Simulation summary

We ran r²SCAN+rVV10 on the band of the O-H stretch of hydrogen-bonded OH bonded to Si (the higher in wavenumber of 2 such; one mode per cell) at the reacting site after the step Si-O-H* + HfCl4 → Si-O-HfCl3* + HCl (earlier: SiCl4 binds at O-H and loses Cl as HCl, then H2O replaces the grafted group's Cl with OH, releasing HCl (three times)) on hydroxylated α-cristobalite SiO2(101) (single silanols, 4.9 OH/nm²) (1.6 nm² cell) (remark: such values missed their lab check in r2SCAN+rVV10; the product may have lower forms) and found that its harm. freq. is 3564 cm^-1 and its harmonic frequency with H replaced by D is 2597 cm^-1.